Simulation summary

crystal	symmetry	system	method	remark	result
CuMn2InSe4	I-42m, no. 121	-	PBE0	-	calculated largest energy gap near the Fermi level 2.638 eV; calculated E_LUMO − E_HOMO 2.638 eV; highest spin moment of any atom 4.388 μB
K2PbSSe	P-1	neutral S vacancy, 30-atom cell	HSE06	-	maximum displacement of a host atom from its unrelaxed position 0.794 Å
BaBi2O4	R-3m	sheet, 2 layers	SevenNet-0+D3(BJ) (machine-learned potential)	-	cleavage energy Ecl 0.4 J/m2
wurtzite InAs	-	bismuth dopant on an indium site, 1 out of 18	r2SCAN+D3(BJ)	doubtful: it includes the strain energy of another functional's geometry	ΔE_sub 1.7 eV
Ir4BiAs3S4	R3, no. 146	-	PBEsol	-	cell volume per atom 17 Å³ per atom
Fe4PtPd2Ni3	P4mm, no. 99	(110) slab, 5.5 Å thick	PBEsol	-	work function φ 4.9 eV
Cu5Pt3Ni6	Cm, no. 8	-	PBEsol	-	E_form 0.0 eV/atom
CoPt2	I4_1/amd, no. 141	-	PBEsol+SOC	-	density of states N(E) averaged over approximately EF ± 0.4 eV 1.180 states/eV per atom; highest spin moment of any atom 1.862 μB; highest atom-resolved orbital moment mL in absolute value 0.076 μB